LDA gives a bilayer of H-WSTe (Te-W-S from the bottom) on MoSe2 in AbA BcB stacking (sites lettered from the bottom, anions in capitals, strained to a common lattice) (remark: not checked against measurements) a VBM relative to the vacuum level above of -6.045 eV and an E_CBM − E_vac (top side) of -5.289 eV.
r²SCAN+rVV10 predicts that an antiparallel bilayer of WSe2 in AbA CbC stacking (sites lettered from the bottom, anions in capitals) (remark: not checked against measurements) has a VBM at Γ relative to the vacuum level above of -5.269 eV, a fraction of the VBM state localized on layer 1 from the bottom of 50 %, a fraction of the VBM state localized on layer 2 from the bottom of 50 %, a CBM energy at the K point referenced to the top-surface vacuum level of -3.657 eV, a CBM weight on layer 1 from the bottom of 50 % and a CBM weight on layer 2 from the bottom of 50 %.
LDA predicts that a bilayer of MoSSe (Se-Mo-S from the bottom) on MoSSe (S-Mo-Se from the bottom) in AbA BaB stacking (sites lettered from the bottom, anions in capitals) (remark: not checked against measurements) has a VBM relative to the vacuum level above of -6.048 eV and an E_CBM − E_vac (top side) of -4.825 eV.
HSE06 on r²SCAN+rVV10 geometries gives single-layer WS2 encapsulated by one MoS2 layer on each side in an AbA BaB AbA sequence (sites lettered from the bottom, anions in capitals, strained to a common lattice) (remark: not checked against measurements) a VBM at Γ relative to the vacuum level above of -5.709 eV, a fraction of the VBM state localized on layer 1 from the bottom of 17 %, a fraction of the VBM state localized on layer 2 from the bottom of 66 %, a fraction of the VBM state localized on layer 3 from the bottom of 17 %, a CBM energy at the K point referenced to the top-surface vacuum level of -4.221 eV and a CBM weight on layer 1 from the bottom of 50 %.
rev-vdW-DF2 gives a heterostructure of monolayer SnS2 on polar monolayer CuInP2Se6 (√3×√3 on 1×1 cells, rotated by 30°, the polar layer strained to fit, the polar layer's dipole towards SnS2, which lies on its side with the Cu) (remark: not checked against measurements) a VBM relative to the vacuum level above of -5.752 eV and an E_CBM − E_vac (top side) of -5.409 eV.
LDA predicts that a bilayer of GaSe-type Ga2SSe (Se-Ga-Ga-S from the bottom) on H-MoTe2 in AbA BaaB stacking (sites lettered from the bottom, anions in capitals, strained to a common lattice) (remark: not checked against measurements) has a VBM relative to the vacuum level above of -5.427 eV and an E_CBM − E_vac (top side) of -4.344 eV.
HSE06 on r²SCAN+rVV10 geometries predicts that parallel-stacked bilayer BN (Ab Bc registry) (under a vertical pressure of 8 GPa, sites lettered from the bottom, anions in capitals) (remark: not checked against measurements) has a valence band edge Ev(K) relative to the vacuum above the top surface of -6.414 eV, a fraction of the VBM state localized on layer 1 from the bottom of 100 %, a fraction of the VBM state localized on layer 2 from the bottom of 0.00 %, a conduction band edge at M with respect to the vacuum level above the slab of -0.745 eV, a CBM weight on layer 1 from the bottom of 32 % and a CBM weight on layer 2 from the bottom of 68 %.
rev-vdW-DF2 predicts that a 5-layer stack of WS2 in AbA CaC AbA CaC AcA stacking (sites lettered from the bottom, anions in capitals) (remark: not checked against measurements) has a VBM relative to the vacuum level above of -5.329 eV and an E_CBM − E_vac (top side) of -4.258 eV.
rev-vdW-DF2 gives a 5-layer stack of MoS2 in AbA BcB AbA BcB CbC stacking (sites lettered from the bottom, anions in capitals) (remark: not checked against measurements) a VBM relative to the vacuum level above of -5.553 eV and an E_CBM − E_vac (top side) of -4.606 eV.
HSE06 on r²SCAN+rVV10 geometries predicts that 1L-WSSe on 1L-MoSe2 (AbA/CaC, Se-W-S bottom to top) (sites lettered from the bottom, anions in capitals, strained to a common lattice) (remark: not checked against measurements) has a VBM at Γ relative to the vacuum level above of -6.060 eV, a fraction of the VBM state localized on layer 1 from the bottom of 16 %, a fraction of the VBM state localized on layer 2 from the bottom of 84 %, an EC − E_vac,top at 0.55 of the Γ→K path of -4.309 eV, a CBM weight on layer 1 from the bottom of 83 % and a CBM weight on layer 2 from the bottom of 17 %.
rev-vdW-DF2 gives monolayer H-MoTe2 on a polar monolayer of α-In2Se3-type Ga2S3 (1×1 on 1×1 cells, the polar layer strained to fit, the polar layer's dipole towards H-MoTe2, which lies on its fourfold side) (remark: not checked against measurements) a VBM relative to the vacuum level above of -5.099 eV and an E_CBM − E_vac (top side) of -3.942 eV.
r²SCAN+rVV10 gives an antiparallel bilayer of CdI2-type PbCl2 on InSe in AbbA CbA stacking (sites lettered from the bottom, anions in capitals, strained to a common lattice) (remark: not checked against measurements) an E_VBM − E_vac (top-side vacuum, k at 0.19 of Γ→K) of -6.051 eV, a fraction of the VBM state localized on layer 1 from the bottom of 96 %, a fraction of the VBM state localized on layer 2 from the bottom of 4 %, a conduction band edge at Γ with respect to the vacuum level above the slab of -4.343 eV, a CBM weight on layer 1 from the bottom of 90 % and a CBM weight on layer 2 from the bottom of 10 %.
HSE06 on r²SCAN+rVV10 geometries gives 1L-SnS (SnS-type) (at -2% biaxial strain, relaxed from a polar start) (remark: not checked against measurements) a valence band maximum relative to the vacuum above (at 0.75 of the way from Γ to X) of -4.959 eV and an EC − E_vac,top at 0.81 of the Γ→Y path of -2.916 eV.
r²SCAN+rVV10 gives a bilayer of α-In2Se3-type Ga2S3 (fourfold side down) on α-In2Se3-type Ga2S3 (fourfold side up) in AcBbA CbBaC stacking (sites lettered from the bottom, anions in capitals) (remark: not checked against measurements) a valence-band maximum (VBM) aligned to the vacuum above the slab (at a fraction 0.31 of the Γ→M line) of -7.157 eV, a fraction of the VBM state localized on layer 1 from the bottom of 50 %, a fraction of the VBM state localized on layer 2 from the bottom of 50 %, a conduction band edge at M with respect to the vacuum level above the slab of -5.088 eV, a CBM weight on layer 1 from the bottom of 50 % and a CBM weight on layer 2 from the bottom of 50 %.
r²SCAN+rVV10 gives a stack of α-In2Se3-type In2S3 (fourfold side down), α-In2Se3-type In2S3 (fourfold side up) and α-In2Se3-type In2S3 (fourfold side down) (bottom to top) in AbBcA BcAaB AbBcA stacking (sites lettered from the bottom, anions in capitals) (remark: not checked against measurements) an E_VBM − E_vac (top-side vacuum, k at 0.39 of Γ→K) of -7.297 eV, a fraction of the VBM state localized on layer 1 from the bottom of 50 %, a fraction of the VBM state localized on layer 2 from the bottom of 50 %, a fraction of the VBM state localized on layer 3 from the bottom of 0.00 %, a conduction band edge at Γ with respect to the vacuum level above the slab of -6.022 eV and a CBM weight on layer 1 from the bottom of 11 %.
LDA predicts that single-layer In2Se3 (α-In2Se3 prototype) (at +1% biaxial strain, relaxed from a polar start, fourfold metal below and sixfold above) (remark: not checked against measurements) has a VBM relative to the vacuum level above of -6.547 eV and an E_CBM − E_vac (top side) of -5.825 eV.